formula, case, method, remark, thermodynamically stable charge state for a Fermi energy at the VBM of single-layer WS2 [e], most stable charge state for EF at the CBM of single-layer WS2 [e]
W_Hf near the amorphous HfO2/WS2 monolayer heterointerface, "5.7 Å from interface 1 in a-HfO2, coordinated by 6 O", HSE06+D3(BJ), one site in one model; shallow levels aren't counted, 2, 1